[DFT (LDA)] monoclinic ZrO2 of space group P21/c doped with La (3.12% of cation sites) and Y (3.12% of cation sites), compensated by vacancies on 1.56% of O sites, stress-free, Zr30LaYO63 SQS supercell, one configuration: ⟨ε^S⟩, static relative permittivity = 19.7, lowest principal clamped static permittivity ε^S = 16.5, intermediate principal value of the clamped static dielectric tensor = 20.7, highest principal static k value at fixed strain = 22.0
[DFT-PBEsol] HfO2:Ca (3.12 cat%) in the monoclinic P21/c phase with compensating V_O on 1.56% of sites, epitaxial constraint: polar phase (111), biaxial strain -1%, orientation of lowest energy for this phase, 1 SQS, Hf31CaO63 (remark: not checked against measurements; the monoclinic phase is strongly distorted): ⟨ε^S⟩, static relative permittivity = 22.2, static relative permittivity perpendicular to the film, strain fixed, long axis ~55° and twofold axis ~55° from the normal, normal in its acute angle = 20.4, average high-frequency dielectric constant ε∞ = 4.88, lowest principal clamped static permittivity ε^S = 15.7, intermediate principal value of the clamped static dielectric tensor = 21.4, highest principal static k value at fixed strain = 29.5
[DFT-HSE06] P42/nmc-phase Hf0.5Zr0.5O2 with 6.25% La cation substitution, charge-compensated by vacancies on 1.56% of O sites, plus uncompensated vacancies on another 3.12% of O sites, stress-free, Hf15Zr15La2O61 SQS supercell, one configuration (remark: the same calculation in r2SCAN+rVV10 missed its lab check; the tetragonal cell is distorted, and is tetragonal only on average): ⟨ε^S⟩, static relative permittivity = 34.9, lowest principal clamped static permittivity ε^S = 22.9, intermediate principal value of the clamped static dielectric tensor = 37.7, highest principal static k value at fixed strain = 44.0
[DFT-PBEsol] Pca2₁ Hf0.5Zr0.5O2 with 3.12% Sr on cation sites, compensated by vacancies on 1.56% of O sites, (111) growth plane, -2% biaxial strain, disorder represented by a single quasi-random Zr16Hf15SrO63 supercell (remark: not checked against measurements): ⟨ε^S⟩, static relative permittivity = 23.5, out-of-plane static relative permittivity of the film, strain-clamped = 25.2, average high-frequency dielectric constant ε∞ = 5.28, κ along the long axis a (static, fixed strain) = 20.4, clamped static relative permittivity along b = 24.6, static relative permittivity εr along the polar c-axis at constant strain = 25.5
[r2SCAN+rVV10] polar Pca2₁ Hf0.5Zr0.5O2 with cation-site fractions of 3.12% Al and 3.12% Ta, stress-free, Hf15Zr15AlTaO64 SQS supercell, one configuration: ⟨ε^S⟩, static relative permittivity = 23.3, κ along the long axis a (static, fixed strain) = 20.0, clamped static relative permittivity along b = 25.2, static relative permittivity εr along the polar c-axis at constant strain = 24.8
[DFT-PBEsol] t-phase Hf0.5Zr0.5O2 (space group P42/nmc) with 3.12 cation% Lu and 3.12 cation% Ta, stress-free, Hf15Zr15LuTaO64 SQS supercell, one configuration (remark: the same calculation in r2SCAN+rVV10 missed its lab check; functionals disagree widely): ⟨ε^S⟩, static relative permittivity = 83.4, lowest principal clamped static permittivity ε^S = 19.3, intermediate principal value of the clamped static dielectric tensor = 111.5, highest principal static k value at fixed strain = 119.4
[r2SCAN+rVV10] Pca2₁ ZrO2 with 6.25% Sc on cation sites, compensated by vacancies on 1.56% of O sites, (001) growth plane, -3% biaxial strain, disorder represented by a single quasi-random Zr30Sc2O63 supercell (remark: not checked against measurements): ⟨ε^S⟩, static relative permittivity = 23.1, out-of-plane static relative permittivity of the film, strain-clamped = 27.2, average high-frequency dielectric constant ε∞ = 5.02, κ along the long axis a (static, fixed strain) = 19.3, clamped static relative permittivity along b = 22.8, static relative permittivity εr along the polar c-axis at constant strain = 27.2
[r2SCAN+rVV10 with PBEsol's Born charges and ε∞] Ga-substituted rutile TiO2 (24-f.u. supercell, 2 Ga_Ti, 1 oxygen vacancy), lowest arrangement found, stress-free, space group Amm2, the ideal rutile cell's axes a ≤ b, single domain at 0 K and fixed strain (remark: this method missed its lab check; functionals disagree over twofold along one direction; undoped rutile TiO2 comes out much too soft): mean static relative permittivity = 238, zero-frequency relative permittivity along a = 155, static εr along b = 155, static permittivity parallel to the c axis = 403